hexagonal Y3NiAl3Ge2 [P-62m] / r²SCAN / states at the Fermi level per eV per atom of its element (Y 4d): 0.59 / states at the Fermi level per eV per atom of its element (Ni 3d): 0.77 / states at the Fermi level per eV per atom of its element (Al 3p): 0.27 / states at the Fermi level per eV per atom of its element (Ge 4s): 0.036 / states at the Fermi level per eV per atom of its element (Ge 4p): 0.19